ZrS2 [P21/c], +1.2% biaxial strain in the (001) plane; GFN1-xTB (tight binding); reciprocal of the direction-averaged inverse hole effective mass: 0.920 m₀; energy relative to the unstrained structure: 1.904 meV per atom; average of the two in-plane principal stresses (tension taken as positive): 1.212 GPa
Pb2TiSnO6 [Pmm2]; PBEsol; reciprocal of the direction-averaged inverse hole effective mass: 0.565 m₀
Sb2SSeI2, 2D sheet; PBE+D3(BJ); reciprocal of the direction-averaged inverse hole effective mass: 2.313 m₀
YScBN3 [Imm2]; rSCAN; reciprocal of the direction-averaged inverse hole effective mass: 1.200 m₀
Pb2ZrSnO6 [Cm], +1.2% biaxial strain in the (001) plane; LAK (remark: doubtful); reciprocal of the direction-averaged inverse hole effective mass: 0.749 m₀
Ta2O5 [Cm]; WC; reciprocal of the direction-averaged inverse hole effective mass: 2.194 m₀
InGaS2 [R3m]; PBE+D3(BJ); reciprocal of the direction-averaged inverse hole effective mass: 0.307 m₀; arithmetic mean of the Voigt and Reuss shear moduli: 19.65 GPa; VRH-averaged elastic modulus E: 48.82 GPa; C11: 89.50 GPa; C12: 26.07 GPa
GaTe, sheet, +6% uniaxial strain in its plane, at right angles to a shortest lattice vector, other dimensions held; WC; reciprocal of the direction-averaged inverse hole effective mass: 1.241 m₀
Li8HfO6 [R-3], +2% (0001) biaxial strain; PBE; reciprocal of the direction-averaged inverse hole effective mass: 1.264 m₀; energy relative to the unstrained structure: 3.918 meV per atom; average of the two in-plane principal stresses (tension taken as positive): 3.780 GPa
SrHfS3 [Pm-3m]; LDA; reciprocal of the direction-averaged inverse hole effective mass: 0.547 m₀
SnPbSSe [P3m1]; rev-vdW-DF2; reciprocal of the direction-averaged inverse hole effective mass: 0.205 m₀
Al2AsSb [R3m]; PBEsol; reciprocal of the direction-averaged inverse hole effective mass: 0.191 m₀; arithmetic mean of the Voigt and Reuss shear moduli: 32.90 GPa; VRH-averaged elastic modulus E: 83.62 GPa; C11: 109.6 GPa; C12: 37.91 GPa
cubic spinel cadmium indium oxide; AM05 (remark: doubtful); reciprocal of the direction-averaged inverse hole effective mass: 3.464 m₀
Na3V6N11 [P4bm], -1% [100] uniaxial strain; PBEsol; reciprocal of the direction-averaged inverse hole effective mass: 1.656 m₀; energy relative to the unstrained structure: 0.279 meV per atom; longitudinal stress in uniaxial tension (+) or compression (−): -0.730 GPa
Mg2SnSiO6 [R3]; PBE (remark: doubtful); reciprocal of the direction-averaged inverse hole effective mass: 2.101 m₀
Si3TiO8 [P-43m]; PBEsol; reciprocal of the direction-averaged inverse hole effective mass: 2.378 m₀
Mg3ZnS3Se [Pmm2]; PBEsol (remark: doubtful); reciprocal of the direction-averaged inverse hole effective mass: 0.597 m₀
rhombohedral barium titanium oxide; LDA (remark: doubtful); reciprocal of the direction-averaged inverse hole effective mass: 1.120 m₀
Al4Sb3As [Amm2]; PBE+D2; reciprocal of the direction-averaged inverse hole effective mass: 0.159 m₀
manganese dichloride (MnCl2) [C2/m]; r²SCAN (remark: doubtful); reciprocal of the direction-averaged inverse hole effective mass: 1.827 m₀
Mg2GeSiN4 [Pc], -1% uniaxial strain along [100]; rSCAN; reciprocal of the direction-averaged inverse hole effective mass: 1.504 m₀
h-boron nitride, +0.75% [1-100] uniaxial strain; LDA (remark: doubtful); reciprocal of the direction-averaged inverse hole effective mass: 1.010 m₀
MoSeTe [P63mc]; optB88-vdW; reciprocal of the direction-averaged inverse hole effective mass: 1.066 m₀; arithmetic mean of the Voigt and Reuss shear moduli: 26.42 GPa; VRH-averaged elastic modulus E: 65.72 GPa; C11: 136.7 GPa; C12: 37.62 GPa
Ga3AlPAs3 [Cm]; r²SCAN; reciprocal of the direction-averaged inverse hole effective mass: 0.185 m₀